Simulation summary

| formula | space group | system | method | remark | result |
|---|---|---|---|---|---|
| amorphous InGaZnO4 with a surface OH density of 6.9 nm⁻² | - | band of the rock of SiH2 bonded to N and O (one mode per cell) at the reacting site before the step O-SiH2(NEt2)* + H2O → O-SiH2(OH)* + HNEt2 (earlier: SiH2(NEt2)2 binds at O-H and loses NEt2 as HNEt2), 1.2 nm² surface cell | r²SCAN+rVV10 | not checked against measurements; one small patch, and a learned potential made the glass | absolute IR intensity A per cell (E-field perpendicular to the surface) 8.2 km/mol |
| alpha-quartz SiO2 | - | hafnium–oxygen defect pair (Hf_Si–O_i), charge +2, spin 1, about C1 symmetry, nucleus: O with 2 Si at 1.61 to 1.62 Å, 2.57 Å from the atom with the most spin | hybrid DFT (HSE06) | - | smallest-magnitude principal value of the ¹⁷O hyperfine tensor -0.58 MHz; ¹⁷O principal hyperfine coupling constant (middle by magnitude) -0.67 MHz; largest-magnitude principal value of the ¹⁷O hyperfine tensor -5.34 MHz; A_iso^core(¹⁷O) 0.96 MHz |
| otherwise H-covered Si(001)-2×1 | - | band of the antisymmetric Ge-H stretch of GeH3 bonded to Ge (2 modes per cell) at the reacting site after the step Ge2H6(g) → Ge2H5* + H* (at the two atoms of one dimer (bare Si and bare Ge)), 2.4 nm² cell | DFT (PBEsol) | not checked against measurements; the product may have lower forms | absolute IR intensity A per cell (E-field perpendicular to the surface) 67 km/mol |
| polar orthorhombic (Pca21) ZrO2 with Sc on 3.12% of the cation sites and H on 1.56% of the anion sites | - | stress-free, one quasi-random Zr31ScO63H cell, uniform polarization reversal with the polar and spacer layers swapping roles | DFT (PBEsol) | the same calculation in r2SCAN+rVV10 missed its lab check; another path to the same state is lower; real films switch at far lower fields | ideal coercive field from the steepest point of the switching energy profile, forward 17.6 MV/cm; intrinsic coercive field from the maximum slope of the switching path, backward 15.1 MV/cm |
| Si solute at the Σ13 (510)/[001] symmetrical tilt grain boundary of bcc W | - | solute coverage of one atom per 0.77 nm² | DFT (PBEsol) | the same calculation in r2SCAN missed its lab check | solute segregation energy to the lowest-energy site from a substitutional site in bulk W (negative if bound) -1.79 eV |
| the reaction CHC* → CH* + C* on Al-terminated D023-ZrAl3(110) | - | - | RPBE//rev-vdW-DF2 | the saddle has no imaginary mode on a rigid slab | forward barrier E_a,fwd, referenced to the adsorbed reactant 1.29 eV |
| Al-terminated NiAl(100) with one Al atom in the surface plane replaced by Cu | - | - | r²SCAN+rVV10 on rescaled rev-vdW-DF2 geometries | the same calculation in rev-vdW-DF2 missed its lab check on pure metals | energy of segregation from the corresponding site 5.7 Å deep to this site (negative if favorable) -0.91 eV |
| BF3 adsorbed on the Ir (100) facet | - | - | rev-vdW-DF2 | - | fluorine–boron bond length in the adsorbate 1.32 Å |
| gaseous TeS | - | name: tellurium monosulfide | G0W0@ωB97X-D3(BJ)//ωB97X-D3(BJ) | not checked against measurements | E_B of occupied level 1 (numbered from the HOMO, degenerate levels grouped) 8.7 eV; E_B of occupied level 2 (numbered from the HOMO, degenerate levels grouped) 10.2 eV; E_B of occupied level 3 (numbered from the HOMO, degenerate levels grouped) 11.6 eV; E_B of occupied level 4 (numbered from the HOMO, degenerate levels grouped) 11.6 eV; E_B of occupied level 5 (numbered from the HOMO, degenerate levels grouped) 12.2 eV; E_B of occupied level 6 (numbered from the HOMO, degenerate levels grouped) 17.2 eV |
| adsorbed W monomer on Cu(100) with a quarter monolayer of W alloyed into the top layer | - | - | DFT (PBEsol) | a lower site may have been missed; the adatom is metastable, as it's lower once it enters or rearranges the surface; the adatom is partly embedded, or the surface buckles under it; the added element's arrangement is assumed | energy change for site exchange with a surface atom -1.135 eV |
| gas-phase dissociative electron attachment e⁻ + Zr(NCO)(NMe2)3 → Zr(NMe2)3 + NCO⁻ | - | - | r²SCAN-D4//ωB97X-D3(BJ) | not checked against measurements | thermodynamic energy threshold E_thr at 0 K 1.95 eV |
| the aqueous cleavage of the W-O bond of WO2(OH)-OWO2OH (a cluster model of WO3) by NH2OH (by its O) | - | 3 further explicit waters, etchant at 1 mol/L, a path on which the metal first binds the new group | LC-ωPBE-D3(BJ)/SMD//B3LYP-D4 | this method missed its lab check; the metal has fewer neighbors than in many solids, so may react far more easily than its film; the metal may hold too few waters; ωB97M-V's barriers on metals are below measured ones; forms with a further bridge, which can be much lower, were left out | Gibbs free energy of activation ΔG‡ at 25 °C for the greatest climb from the reactants or any previously reached minimum 42.1 kJ mol⁻¹; per-bond log10 TST rate (rate in s⁻¹) for 1 M etchant at T = 25 °C 5.4 |
| P6₃mc phase of ZnO with 1.39% of its oxygen atoms replaced by iodine (5.9×10²⁰ cm⁻³) | - | non-SOC calculation, ordered array of neutral impurities, host at its undoped r2SCAN lattice constants | TASK on r²SCAN geometries | the same calculation in HSE06 missed its lab check | computed doping-induced band gap change between the host-like band edges -0.021 eV |
| alpha-Ge | - | substitutional silver dopant (AgGe), at the measured lattice, charge -2, spin 1/2, about Cs symmetry, nucleus: Ge with 4 Ge at 2.43 to 2.46 Å, 6.17 Å from the atom with the most spin | hybrid DFT (HSE06) | probably depends on the cell's size; sensitive to the k-mesh | ∫(ρ↑ − ρ↓) dV over the atom's Voronoi cell 0.013 electrons; l = 0 projected spin population in the atom's PAW sphere 0.002 electrons; spin-up minus spin-down p occupation in the atom's PAW sphere 0.007 electrons |
| SiH4* → SiH3* + H* on Rh(211) precovered with 5.6 Cl/nm² | - | supercell area of 1.07 nm² | harmonic transition-state theory on optB88-vdW//rev-vdW-DF2 | the same calculation in rev-vdW-DF2 missed its lab check on clean surfaces' barriers; an adsorbed state may be short-lived; no saddle, as the path falls straight to the products | lg(k_rev/s⁻¹) at 300 °C, site-normalised, unit coverages -3.6 |
| Ru(0001)-p(2×2)-O (θ = 1/4, hcp sites) | - | Br atom (in Br3Ti; bonded to Ti) of reacted TiBr4 (split into Br3Ti (on O and Ru) and Br (on Ru)), adsorbed at an areal density of 0.99/nm² | r²SCAN ΔSCF on r²SCAN+rVV10 geometries | its lab check passed, but had no case like this; other products may be lower | Br 3d5/2 binding energy (referenced to the Fermi level, calibrated to one measured line) 68.20 eV |
| F-43m phase of ZnTe with N-for-Te substitution at 6.25% of the Te positions (doping level 1.1×10²¹ cm⁻³) | - | neutral dopants in a periodic supercell, lattice constants fixed at the undoped r2SCAN+rVV10 values, without SOC | HSE06 on r²SCAN geometries | not checked against measurements | doping-induced shift of the lowest level of the split conduction band edge -0.557 eV; spectral weight carried by the lowest level arising from the conduction-band-edge splitting 77 %; conduction band edge shift ΔE_c on doping (second-lowest split level) 0.951 eV; spectral weight of the second-lowest sublevel of the split CBM 11 %; change in energy on doping of the third-lowest component of the split conduction band edge 1.391 eV; SW of the third-lowest conduction-band-edge sublevel 9 % |
| zircon-type HfSiO4 | - | lanthanum–hydrogen defect pair (La_Hf–H_i), charge -1, spin 1/2, about C1 symmetry, nucleus: La with 8 O at 2.31 to 2.50 Å and 1 H at 2.62 Å, part of the defect, 2.62 Å from the atom with the most spin | hybrid DFT (HSE06) | this charge is never the stable one; the isotropic part lacks core polarization | isotropic part of the ¹³⁹La hyperfine tensor -19.3 MHz; lanthanum-139 axial hyperfine parameter b (with A∥ = a + 2b) -0.46 MHz |
| aqueous cleavage of the Si-O bond of Si(OH)3-OH by acetic acid | - | 3 added explicit waters, c(etchant) = 1 mol/L, along the associative path | PBE0-D3(BJ)/SMD//B3LYP-D4 | this method missed its lab check | ΔG(INT) vs. separated reactants (adduct, 25 °C) 50.6 kJ mol⁻¹ |
| ordered ZnSe0.25S0.75 | P-43m | nitrogen replacing sulfur (NS), ordered alloy | DD-RSH-CAM | - | r_min(N–S), charge state q = +3 1.68 Å; N off-site displacement, q = +3 0.94 Å; r_min(N–S), charge state q = +2 1.66 Å; N off-site displacement, q = +2 1.20 Å; r_min(N–Se), charge state q = +1 1.97 Å; N off-site displacement, q = +1 1.10 Å |
| bare θ-TaN(0001), ending in Ta | - | surface Ta atom (bonded to 3 N, and to O and 2 C of the adsorbate; 0.1 Å above the adsorbate-free surface's top heavy atom) beside reacted Mo(CO)6 (split into C5MoO5 (on Ta) and CO (on Ta)), adsorbed at an areal density of 1.12/nm² | r²SCAN ΔSCF on r²SCAN+rVV10 geometries | its lab check passed, but had no case like this; the surface is metastable, as it has a lower form; other products may be lower | ΔE_B(Ta 4f7/2) relative to the substrate line 0.02 eV; initial-state term of ΔE_B(Ta 4f7/2) relative to the substrate line 0.36 eV; Ta 4f7/2 XPS shift due to final-state effects, measured from the substrate's own peak -0.34 eV |
| hexagonal GaN (P63mc) with P substituting for 2.78% of the N atoms (1.2×10²¹ cm⁻³) | - | non-SOC calculation, ordered array of neutral impurities, host at its undoped r2SCAN lattice constants | DFT (r2SCAN) | the same calculation in HSE06 missed its lab check | computed doping-induced band gap change between the host-like band edges -0.244 eV |
| gaseous GaMe2(iPr) | - | name: isopropyldimethylgallium | G0W0@ωB97X-D3(BJ)//ωB97X-D3(BJ) | not checked against measurements | E_B of occupied level 2 (numbered from the HOMO, degenerate levels grouped) 9.8 eV; E_B of occupied level 3 (numbered from the HOMO, degenerate levels grouped) 11.9 eV; E_B of occupied level 4 (numbered from the HOMO, degenerate levels grouped) 12.0 eV; E_B of occupied level 5 (numbered from the HOMO, degenerate levels grouped) 13.1 eV; E_B of occupied level 6 (numbered from the HOMO, degenerate levels grouped) 13.5 eV; E_B of occupied level 7 (numbered from the HOMO, degenerate levels grouped) 13.9 eV |
| MgCl2(10-14) slab | - | reaction Mg* + CNCH3(g) → Mg(CNCH3)* at a top Mg atom (originally bonded to 5 Cl), 1.56 nm² supercell | r²SCAN+rVV10 | not checked against measurements | reaction energy of the ligand's uptake -0.88 eV |
| polar orthorhombic (Pca21) Hf0.5Zr0.5O2 with Sc on 9.38% of the cation sites and P on 9.38% of the cation sites | - | stress-free, one quasi-random Hf13Zr13Sc3P3O64 cell | DFT (PBEsol) | not checked against measurements | average high-frequency dielectric constant ε_∞ 5.07 |
| the reaction CH2* → CH* + H* on Al-terminated Ni2Al3(10-11) | - | - | r²SCAN+rVV10//rev-vdW-DF2 | not checked against measurements | reaction energy at infinite separation of the adsorbed species -0.78 eV |
| BN | F-43m | B primary knock-on atom (PKA), 4-fold coordinated by N, 184 atoms in the cell, 0 K, knock-on direction ≈3° from [110] and 38° from an outward bond vector, B atom 2.5 Å ahead and 0.1 Å off that line | r²SCAN molecular dynamics | - | max. KE of any other atom (E_PKA = 29.7 eV) 3.6 eV; max. KE of any other atom (E_PKA = 32.6 eV) 4.5 eV; max. KE of any other atom (E_PKA = 35.7 eV) 5.6 eV; max. KE of any other atom (E_PKA = 42.8 eV) 8.3 eV; max. KE of any other atom (E_PKA = 51.4 eV) 12.2 eV; max. KE of any other atom (E_PKA = 61.6 eV) 17.1 eV |
| Ga replacing As near the interface between a HfO2 overlayer and GaAs(110) | - | interface 1, upper (110) surface of GaAs adjoining HfO2: site 3.1 Å within GaAs, bonded to 4 Ga | hybrid DFT (HSE06) | one site in one model; this method missed its lab check | effective electron correlation energy, U_eff, of the defect in charge state 0 0.71 eV; effective electron correlation energy, U_eff, of the defect in charge state -1 -0.26 eV |
| the transition state of the gas-phase protolysis W(NH2)2Br3 + NH3 → W(NH2)3Br2 + HBr | - | doublet path | ωB97X-D3(BJ) | - | incipient H–Br bond distance 1.59 Å; MBO(H···Br) for the bond being formed 0.68 |
| amorphous In-Zn oxide (In:Zn = 5:1) | - | O atom (bonded to 3 In and 1 Zn at 2.11 to 2.19 Å), defect-free, quenched sample 3 | r²SCAN with semicore states | such values missed their lab check; a learned potential made the glass | nuclear quadrupole coupling constant C_Q of ¹⁷O -1.11 MHz |
| monoclinic HfO2 | - | barium–zirconium defect pair (BaHf–ZrHf), charge -1, spin 1/2, about C1 symmetry, nucleus: O with 1 O at 2.04 Å and 4 Hf at 2.12 to 2.74 Å, with the most spin | hybrid DFT (HSE06) | this charge is never the stable one | ¹⁷O Fermi contact term -85.8 MHz; ¹⁷O anisotropic HFCC A_aniso (A∥ = A_iso + 2A_aniso) -85.4 MHz; ¹⁷O quadrupole coupling constant -7.48 MHz; η_Q 0.12; ∫(ρ↑ − ρ↓) dV over the atom's Voronoi cell 0.519 electrons; l = 0 projected spin population in the atom's PAW sphere 0.014 electrons |
| layered hexagonal (held flat) GaN with Zn on 25% of the cation sites and W on 8.33% of the cation sites | - | stress-free, one quasi-random Ga32Zn12W4N48 cell | DFT (r2SCAN) | the same calculation in HSE06 missed its lab check; a structure has almost no gap, so the k-mesh may be too coarse | computed E_gap (counting any defect levels) 0.08 eV |